compound, symmetry, case, method, remark, directionally averaged hole effective mass (harmonic mean) [m_0]
YF3 (yttrium trifluoride), Pm-3m, -, PBEsol, doubtful, 4.199
C2O8SiSn, Imm2, -, r2SCAN+D3(BJ), -, 2.597
BGaP2, R3m, -, LDA, doubtful: the gap is so narrow that the bands may be inverted, 0.260
In2SSe, P3m1, "2D sheet, number of layers: 1", PBE+D3, -, 3.810